Simulation summary

Q: What does HSE06 give for monoclinic Rb2Cu3NpF12 in C2, monoclinic?
A: The theoretical lowest direct bandgap is 3.94 eV.

Task: estimate the r²SCAN+rVV10 result for C6H15N3O10P2 in P21.
Answer: theoretical lowest direct bandgap 5.00 eV